Computed values

| crystal | system | method | remark | net reaction energy per atom removed [eV] |
|---|---|---|---|---|
| β-ZrF4(100) with one added ZrF4 unit | reaction Zr* + 4 F* + 2 SiCl4(g) → ZrF2Cl2(g) + 2 SiFCl3(g) at the added Zr atom (originally bonded to 6 F), 1.54 nm² surface cell | rev-vdW-DF2//r²SCAN+rVV10 | r2SCAN+rVV10 missed its lab check on which materials etch | 0.84 |
| fluorinated α-Al2O3(0001) with 10.2 F/nm² | reaction Al* + 3 F* + Ga(NMe2)3(g) → Al vacancy + AlF2(NMe2)(g) + GaF(NMe2)2(g) at a top Al atom (originally bonded to 3 F and 3 O), surface: rebuilt, cell area: 1.37 nm² | rev-vdW-DF2//r²SCAN+rVV10 | r2SCAN+rVV10 missed its lab check on which materials etch; the starting site has a lower form; the surface has many rebuilt forms, and lower ones may exist | 4.18 |
| α-AlF3(01-12) plus one AlF3 unit | reaction Al* + 3 F* + Ga(NMe2)3(g) → AlF2(NMe2)(g) + GaF(NMe2)2(g) at the added Al atom (originally bonded to 5 F), 1.92 nm² surface cell | HSE06-D3(BJ)//r²SCAN+rVV10 | r2SCAN+rVV10 missed its lab check on which materials etch | 3.34 |
| HfO2(-111) (monoclinic, chlorinated surface, 9.2 Cl/nm²) | reaction Hf* + 4 Cl* + NMe3(g) → Hf vacancy + HfCl4(NMe3)(g) at a top Hf atom (originally bonded to 4 O and 3 Cl), 1.31 nm² surface cell | RPBE//r²SCAN+rVV10 | not checked against measurements; includes the strain of a crowded layer; may include a rearrangement of the surface | -2.79 |
| non-crystalline HfF4 | reaction Hf* + 4 F* + 2 HI(g) → Hf vacancy + HfF2I2(g) + 2 HF(g) at a top Hf atom (originally bonded to 6 F), 1.39 nm² surface cell | HSE06-D3(BJ)//r²SCAN+rVV10 | r2SCAN+rVV10 missed its lab check on which materials etch; one site of one small amorphous model | 3.17 |